Calculated properties

According to PBEsol + Boltzmann transport with a constant mean free path, Pt5ZnAs (P4/mmm) (r2SCAN structure) (remark: not checked against measurements) has a relative resistivity change in a transverse magnetic field (orbital effect, averaged over three axes, B times mean free path of 100 T nm) of 1.6 %, a relative resistivity change in a transverse magnetic field (orbital effect, averaged over three axes, B times mean free path of 1000 T nm) of 36 %, a longitudinal Lorentz-force magnetoresistance Δρ/ρ_0 (three-axis mean, B × mean free path = 100 T nm) of 0.56 % and a longitudinal Lorentz-force magnetoresistance Δρ/ρ_0 (three-axis mean, B × mean free path = 1000 T nm) of 13 %.
At the r²SCAN + Boltzmann transport with a constant mean free path level, CaIrSn2 (Cmcm) (r2SCAN structure, axes a < c < b) (remark: not checked against measurements) shows a relative resistivity change in a transverse magnetic field (orbital effect, averaged over three axes, B times mean free path of 100 T nm) of 1.6 %, a relative resistivity change in a transverse magnetic field (orbital effect, averaged over three axes, B times mean free path of 1000 T nm) of 38 %, a longitudinal Lorentz-force magnetoresistance Δρ/ρ_0 (three-axis mean, B × mean free path = 100 T nm) of 0.48 % and a longitudinal Lorentz-force magnetoresistance Δρ/ρ_0 (three-axis mean, B × mean free path = 1000 T nm) of 9.5 %.
At the r²SCAN + Boltzmann transport with a constant mean free path level, AuGeLi2 (F-43m) (r2SCAN-optimized geometry) (remark: not checked against measurements) shows a relative resistivity change in a transverse magnetic field (orbital effect, averaged over three axes, B times mean free path of 100 T nm) of 0.64 %, a relative resistivity change in a transverse magnetic field (orbital effect, averaged over three axes, B times mean free path of 1000 T nm) of 20 %, a longitudinal Lorentz-force magnetoresistance Δρ/ρ_0 (three-axis mean, B × mean free path = 100 T nm) of 0.71 % and a longitudinal Lorentz-force magnetoresistance Δρ/ρ_0 (three-axis mean, B × mean free path = 1000 T nm) of 18 %.
At the LAK + Boltzmann transport with a constant mean free path level, ScIr3Si7 (R-3c) (r2SCAN structure) (remark: not checked against measurements; its Fermi surface is small, so slight doping could change this greatly) shows a relative resistivity change in a transverse magnetic field (orbital effect, averaged over three axes, B times mean free path of 100 T nm) of 2.5 %, a relative resistivity change in a transverse magnetic field (orbital effect, averaged over three axes, B times mean free path of 1000 T nm) of 180 %, a longitudinal Lorentz-force magnetoresistance Δρ/ρ_0 (three-axis mean, B × mean free path = 100 T nm) of 0.47 % and a longitudinal Lorentz-force magnetoresistance Δρ/ρ_0 (three-axis mean, B × mean free path = 1000 T nm) of 11 %.
According to PBEsol + Boltzmann transport with a constant mean free path, IrSnZr (P-62c) (r2SCAN-optimized geometry) (remark: not checked against measurements) has a relative resistivity change in a transverse magnetic field (orbital effect, averaged over three axes, B times mean free path of 100 T nm) of 1.3 %, a relative resistivity change in a transverse magnetic field (orbital effect, averaged over three axes, B times mean free path of 1000 T nm) of 53 %, a longitudinal Lorentz-force magnetoresistance Δρ/ρ_0 (three-axis mean, B × mean free path = 100 T nm) of 0.57 % and a longitudinal Lorentz-force magnetoresistance Δρ/ρ_0 (three-axis mean, B × mean free path = 1000 T nm) of 21 %.
According to r²SCAN + Boltzmann transport with a constant mean free path, pyrite copper ditelluride (r2SCAN-optimized geometry) (remark: not checked against measurements) has a relative resistivity change in a transverse magnetic field (orbital effect, averaged over three axes, B times mean free path of 100 T nm) of 1.7 %, a relative resistivity change in a transverse magnetic field (orbital effect, averaged over three axes, B times mean free path of 1000 T nm) of 48 %, a longitudinal Lorentz-force magnetoresistance Δρ/ρ_0 (three-axis mean, B × mean free path = 100 T nm) of 0.88 % and a longitudinal Lorentz-force magnetoresistance Δρ/ρ_0 (three-axis mean, B × mean free path = 1000 T nm) of 11 %.
At the r²SCAN + Boltzmann transport with a constant mean free path level, Cu2Si2Y (I4/mmm) (r2SCAN-optimized geometry) (remark: not checked against measurements) shows a relative resistivity change in a transverse magnetic field (orbital effect, averaged over three axes, B times mean free path of 100 T nm) of 0.73 %, a relative resistivity change in a transverse magnetic field (orbital effect, averaged over three axes, B times mean free path of 1000 T nm) of 23 %, a longitudinal Lorentz-force magnetoresistance Δρ/ρ_0 (three-axis mean, B × mean free path = 100 T nm) of 0.58 % and a longitudinal Lorentz-force magnetoresistance Δρ/ρ_0 (three-axis mean, B × mean free path = 1000 T nm) of 20 %.
According to LAK + Boltzmann transport with a constant mean free path, S2SnTa (P63/mmc) (r2SCAN-optimized geometry) (remark: not checked against measurements) has a relative resistivity change in a transverse magnetic field (orbital effect, averaged over three axes, B times mean free path of 100 T nm) of 1.7 %, a relative resistivity change in a transverse magnetic field (orbital effect, averaged over three axes, B times mean free path of 1000 T nm) of 24 %, a longitudinal Lorentz-force magnetoresistance Δρ/ρ_0 (three-axis mean, B × mean free path = 100 T nm) of 0.56 % and a longitudinal Lorentz-force magnetoresistance Δρ/ρ_0 (three-axis mean, B × mean free path = 1000 T nm) of 4.3 %.
According to HSE06 + Boltzmann transport with a constant mean free path, GeYZn (P63/mmc) (r2SCAN-optimized geometry) (remark: not checked against measurements) has a relative resistivity change in a transverse magnetic field (orbital effect, averaged over three axes, B times mean free path of 100 T nm) of 1.3 %, a relative resistivity change in a transverse magnetic field (orbital effect, averaged over three axes, B times mean free path of 1000 T nm) of 43 %, a longitudinal Lorentz-force magnetoresistance Δρ/ρ_0 (three-axis mean, B × mean free path = 100 T nm) of 0.17 % and a longitudinal Lorentz-force magnetoresistance Δρ/ρ_0 (three-axis mean, B × mean free path = 1000 T nm) of 3.7 %.
At the LAK + Boltzmann transport with a constant mean free path level, AuY (Cmcm) (r²SCAN meta-GGA geometry, axes labelled b, c, a from longest to shortest) (remark: not checked against measurements) shows a relative resistivity change in a transverse magnetic field (orbital effect, averaged over three axes, B times mean free path of 100 T nm) of 1.6 %, a relative resistivity change in a transverse magnetic field (orbital effect, averaged over three axes, B times mean free path of 1000 T nm) of 44 %, a longitudinal Lorentz-force magnetoresistance Δρ/ρ_0 (three-axis mean, B × mean free path = 100 T nm) of 0.83 % and a longitudinal Lorentz-force magnetoresistance Δρ/ρ_0 (three-axis mean, B × mean free path = 1000 T nm) of 18 %.
At the r²SCAN+SOC + Boltzmann transport with a constant mean free path level, CaP2Pd2 (I4/mmm) (r2SCAN-optimized geometry) (remark: not checked against measurements) shows a relative resistivity change in a transverse magnetic field (orbital effect, averaged over three axes, B times mean free path of 100 T nm) of 0.25 %, a relative resistivity change in a transverse magnetic field (orbital effect, averaged over three axes, B times mean free path of 1000 T nm) of 13 %, a longitudinal Lorentz-force magnetoresistance Δρ/ρ_0 (three-axis mean, B × mean free path = 100 T nm) of 0.20 % and a longitudinal Lorentz-force magnetoresistance Δρ/ρ_0 (three-axis mean, B × mean free path = 1000 T nm) of 12 %.
According to HSE06 + Boltzmann transport with a constant mean free path, Lu8Te (P-62m) (r2SCAN-optimized geometry) (remark: not checked against measurements) has a relative resistivity change in a transverse magnetic field (orbital effect, averaged over three axes, B times mean free path of 100 T nm) of 1.8 %, a relative resistivity change in a transverse magnetic field (orbital effect, averaged over three axes, B times mean free path of 1000 T nm) of 61 %, a longitudinal Lorentz-force magnetoresistance Δρ/ρ_0 (three-axis mean, B × mean free path = 100 T nm) of 0.80 % and a longitudinal Lorentz-force magnetoresistance Δρ/ρ_0 (three-axis mean, B × mean free path = 1000 T nm) of 21 %.
At the r²SCAN + Boltzmann transport with a constant mean free path level, SrAu2Ga2 (P4/nmm) (r2SCAN structure) (remark: not checked against measurements) shows a relative resistivity change in a transverse magnetic field (orbital effect, averaged over three axes, B times mean free path of 100 T nm) of 2.6 %, a relative resistivity change in a transverse magnetic field (orbital effect, averaged over three axes, B times mean free path of 1000 T nm) of 77 %, a longitudinal Lorentz-force magnetoresistance Δρ/ρ_0 (three-axis mean, B × mean free path = 100 T nm) of 1.0 % and a longitudinal Lorentz-force magnetoresistance Δρ/ρ_0 (three-axis mean, B × mean free path = 1000 T nm) of 15 %.
According to r²SCAN + Boltzmann transport with a constant mean free path, CsCl-type CdLu (r2SCAN-optimized geometry) (remark: not checked against measurements) has a relative resistivity change in a transverse magnetic field (orbital effect, averaged over three axes, B times mean free path of 100 T nm) of 1.4 %, a relative resistivity change in a transverse magnetic field (orbital effect, averaged over three axes, B times mean free path of 1000 T nm) of 24 %, a longitudinal Lorentz-force magnetoresistance Δρ/ρ_0 (three-axis mean, B × mean free path = 100 T nm) of 0.24 % and a longitudinal Lorentz-force magnetoresistance Δρ/ρ_0 (three-axis mean, B × mean free path = 1000 T nm) of 4.4 %.
According to PBEsol + Boltzmann transport with a constant mean free path, B2Co3Zr (P6/mmm) (r2SCAN-optimized geometry) (remark: not checked against measurements; the lattice has imaginary phonons at 295 K in one or more functionals) has a relative resistivity change in a transverse magnetic field (orbital effect, averaged over three axes, B times mean free path of 100 T nm) of 1.6 %, a relative resistivity change in a transverse magnetic field (orbital effect, averaged over three axes, B times mean free path of 1000 T nm) of 39 %, a longitudinal Lorentz-force magnetoresistance Δρ/ρ_0 (three-axis mean, B × mean free path = 100 T nm) of 0.91 % and a longitudinal Lorentz-force magnetoresistance Δρ/ρ_0 (three-axis mean, B × mean free path = 1000 T nm) of 17 %.
According to r²SCAN+SOC + Boltzmann transport with a constant mean free path, AgTi2 (I4/mmm) (r2SCAN-optimized geometry) (remark: not checked against measurements) has a relative resistivity change in a transverse magnetic field (orbital effect, averaged over three axes, B times mean free path of 100 T nm) of 0.29 %, a relative resistivity change in a transverse magnetic field (orbital effect, averaged over three axes, B times mean free path of 1000 T nm) of 15 %, a longitudinal Lorentz-force magnetoresistance Δρ/ρ_0 (three-axis mean, B × mean free path = 100 T nm) of 0.21 % and a longitudinal Lorentz-force magnetoresistance Δρ/ρ_0 (three-axis mean, B × mean free path = 1000 T nm) of 11 %.